Computed values

Task: estimate the rev-vdW-DF2//r²SCAN+rVV10 result for SiMe3(OMe) adsorbed on bare α-MoO3(010) (coverage 0.77 per nm², reacted: its Si on 1 O, rearranged, and in the adsorbate 1 Si-C bond opened and 1 C-O bond formed) (remark: not checked against measurements; electrons probably enter the slab's conduction band, so it's sensitive to the cell and method; other products may be lower).
Answer: reactive adsorption energy from the gas (negative if exothermic) -1.02 eV

Q: What does optB86b-vdW give for a heterobilayer with BN on top of polar CuBiP₂Se₆ (BN on the polar layer's Cu-free face, √7×√7 on 1×1 cells twisted by 19°, polar layer strained to fit with its dipole pointing away from the interface) (remark: not checked against measurements)?
A: The valence band maximum relative to the vacuum above is -5.803 eV and the conduction band minimum relative to the vacuum above is -4.640 eV.